Within HSEsol, a (10-11)-oriented Li6UO6 surface (R-3m) (10.3 Å thick) is found to have an electron affinity (EA) of 1.64 eV.
Within HSE06, the (100) surface of Ag2InBS4 (I-4) (5.5 Å film) is found to have an electron affinity (EA) of 3.81 eV.